Formula; Space group; Method; Theoretical Eg^dir [eV]
NaScSSe; R3m, no. 160; optB88-vdW; 2.050